{"formula": "BiInNa2I6", "sg": "R3", "case": "neutral In_Na (site 1 of 2), 40-site supercell, all Δμ = 0 relative to the elemental phases", "xc": "optB88-vdW", "remark": "doubtful: it includes the strain energy of another functional's geometry", "E_f [eV]": 1.9}
{"formula": "Bi2PdLa", "sg": "C2/m", "case": "neutral V_Pd, 32-site supercell, all Δμ = 0 relative to the elemental phases", "xc": "WC", "remark": "doubtful: it includes the strain energy of another functional's geometry", "E_f [eV]": 0.8}
{"formula": "CdMgSTe", "sg": "Pmm2", "case": "neutral S_Te, 32-site supercell, all Δμ = 0 relative to the elemental phases", "xc": "vdW-DF2", "E_f [eV]": -1.1}
{"formula": "InPd6La", "sg": "P4/mmm", "case": "neutral V_Pd (next to 2 In, 2 La and 8 Pd), 32-site supercell, all Δμ = 0 relative to the elemental phases", "xc": "SCAN+rVV10", "remark": "doubtful: it includes the strain energy of another functional's geometry", "E_f [eV]": 1.3}
{"formula": "Hg2CdSeTe2", "sg": "Cm", "case": "neutral V_Se, 36-site supercell, all Δμ = 0 relative to the elemental phases", "xc": "HSE06 hybrid DFT", "remark": "doubtful: it includes the strain energy of another functional's geometry", "E_f [eV]": 2.2}
{"formula": "SnNi2Sb", "sg": "P-6m2", "case": "neutral V_Sb, 32-site supercell, all Δμ = 0 relative to the elemental phases", "xc": "r2SCAN+rVV10", "E_f [eV]": 3.0}
{"formula": "Ge4S2SeTe", "sg": "R3m", "case": "neutral S_Se, 32-site supercell, all Δμ = 0 relative to the elemental phases", "xc": "r2SCAN meta-GGA", "E_f [eV]": 0.0}
{"formula": "Sn6Fe6Ti", "sg": "P6/mmm", "case": "neutral V_Sn (site 1 of 3), 39-site supercell, all Δμ = 0 relative to the elemental phases", "xc": "r2SCAN meta-GGA", "remark": "not the ground state", "E_f [eV]": 2.0}
{"formula": "Mo2Nb2TaSi10", "sg": "Fmmm", "case": "neutral Ta_Nb, 45-site supercell, all Δμ = 0 relative to the elemental phases", "xc": "vdW-DF3-opt1", "remark": "doubtful: it includes the strain energy of another functional's geometry", "E_f [eV]": 0.2}
{"formula": "Ir3Ni", "sg": "P4/mmm", "case": "neutral Ni-on-Ir antisite (next to 12 Ir), 32-atom cell, Ir-rich", "xc": "vdW-DF-C09", "remark": "doubtful: it includes the strain energy of another functional's geometry", "E_f [eV]": 0.2}
{"formula": "Zn4YMg8", "sg": "C2/m", "case": "neutral V_Mg (site 2 of 4), 52-site supercell, all Δμ = 0 relative to the elemental phases", "xc": "PET-OMat-S (machine-learned potential)", "E_f [eV]": 0.9}
{"formula": "Cs2TeCl4Br2", "sg": "I4/mmm", "case": "neutral V_Cs, 36-site supercell, all Δμ = 0 relative to the elemental phases", "xc": "PBEsol+D3(BJ)", "remark": "doubtful: it includes the strain energy of another functional's geometry", "E_f [eV]": 5.2}
{"formula": "AlPd14Nb", "sg": "P4/mmm", "case": "neutral Nb_Pd (site 1 of 5), 32-site supercell, all Δμ = 0 relative to the elemental phases", "xc": "SevenNet-0 (machine-learned potential)", "E_f [eV]": -2.2}
{"formula": "Ga4PAs2Sb", "sg": "Amm2", "case": "neutral V_Ga (next to 2 As and 2 Sb), 32-site supercell, all Δμ = 0 relative to the elemental phases", "xc": "PET-OMat-S (machine-learned potential)", "E_f [eV]": 1.8}
{"formula": "Au7Pd3", "sg": "C2/m", "case": "neutral V_Pd (next to 12 Au), 30-atom simulation cell, Au-rich chemical potentials", "xc": "HSE06 hybrid DFT", "remark": "doubtful: it includes the strain energy of another functional's geometry", "E_f [eV]": 0.7}
{"formula": "Zn3Cu2Ag", "sg": "P4/mmm", "case": "neutral Ag_Zn (14-fold site), 24-site supercell, all Δμ = 0 relative to the elemental phases", "xc": "r2SCAN+rVV10", "E_f [eV]": 0.6}
{"formula": "Al2WTi4C3", "sg": "R3m", "case": "neutral W_Al (next to 6 Al and 6 Ti), 40-site supercell, all Δμ = 0 relative to the elemental phases", "xc": "r2SCAN+SOC", "remark": "doubtful: it includes the strain energy of another functional's geometry", "E_f [eV]": 2.4}
{"formula": "Ga2Au2HfLa", "sg": "Amm2", "case": "neutral V_Ga, 24-site supercell, all Δμ = 0 relative to the elemental phases", "xc": "PET-OMAD-S (machine-learned potential)", "E_f [eV]": 2.0}
{"formula": "CrTi3N4", "sg": "Pmmm", "case": "neutral Cr_Ti (site 1 of 2), 32-site supercell, all Δμ = 0 relative to the elemental phases", "xc": "HSE06 hybrid DFT", "remark": "doubtful: it includes the strain energy of another functional's geometry", "E_f [eV]": 2.2}
{"formula": "NiCoZr4", "sg": "I422", "case": "neutral V_Ni, 24-site supercell, all Δμ = 0 relative to the elemental phases", "xc": "HSE06 hybrid DFT", "remark": "doubtful: it includes the strain energy of another functional's geometry", "E_f [eV]": 2.2}
{"formula": "Yb2CdS4", "sg": "I41/amd", "case": "neutral Cd vacancy, 28-atom cell, from the pure elements", "xc": "rev-vdW-DF2", "remark": "doubtful: it includes the strain energy of another functional's geometry", "E_f [eV]": 3.9}
{"formula": "ZnY4Se3", "sg": "I4/mmm", "case": "neutral V_Zn, 32-site supercell, all Δμ = 0 relative to the elemental phases", "xc": "DFT (PBEsol)", "E_f [eV]": 1.1}
{"formula": "ZnPd5", "sg": "P-62m", "case": "neutral V_Zn, 36-atom simulation cell, Pd-rich chemical potentials", "xc": "r2SCAN meta-GGA", "E_f [eV]": 1.5}
{"formula": "Al7Ag5", "sg": "P2/m", "case": "neutral Ag_Al (next to 2 Ag and 10 Al), 24-atom simulation cell, Al-rich chemical potentials", "xc": "DFT-LDA", "remark": "doubtful: it includes the strain energy of another functional's geometry", "E_f [eV]": 0.0}
{"formula": "cobalt phosphoselenide (CoPSe)", "sg": "P213", "case": "neutral V_Se, 48-site supercell, all Δμ = 0 relative to the elemental phases", "xc": "r2SCAN meta-GGA", "E_f [eV]": 3.6}
{"formula": "KSb2Se4", "sg": "P-1", "case": "neutral Se-on-Sb antisite (3-fold site), 28-atom cell, from the pure elements", "xc": "HSE06 hybrid DFT", "remark": "doubtful: it includes the strain energy of another functional's geometry", "E_f [eV]": 2.0}
{"formula": "ordered Hf0.5Ti0.5C", "sg": "P4/nmm", "case": "neutral V_Hf, 32-site supercell, all Δμ = 0 relative to the elemental phases", "xc": "PET-MAD-S 1.6 (machine-learned potential)", "E_f [eV]": 9.1}
{"formula": "Ni2Pd2TiZr2As4", "sg": "P1", "case": "neutral As_Ni (site 1 of 2), 33-site supercell, all Δμ = 0 relative to the elemental phases", "xc": "MACE-MPA-0 (machine-learned potential)", "E_f [eV]": 2.4}
{"formula": "CoFe6MnB4", "sg": "Cmm2", "case": "neutral Co_Fe (next to 4 B, 1 Co, 7 Fe and 3 Mn), 36-site supercell, all Δμ = 0 relative to the elemental phases", "xc": "HSE06 hybrid DFT", "remark": "doubtful: it includes the strain energy of another functional's geometry", "E_f [eV]": -0.1}
{"formula": "SnCs2Cl4Br2", "sg": "I4/mmm", "case": "neutral Cl_i, 36-site supercell, all Δμ = 0 relative to the elemental phases", "xc": "HSE06 hybrid DFT", "remark": "doubtful: it includes the strain energy of another functional's geometry", "E_f [eV]": 1.5}
{"formula": "BaBiBO4", "sg": "C2/m", "case": "neutral Bi vacancy, 42-atom cell, from the pure elements", "xc": "MACE-MPA-0 (machine-learned potential)", "E_f [eV]": 4.0}
{"formula": "NaFrH2", "sg": "P4/nmm", "case": "neutral V_Na, 32-site supercell, all Δμ = 0 relative to the elemental phases", "xc": "AM05", "remark": "doubtful: it includes the strain energy of another functional's geometry", "E_f [eV]": 2.5}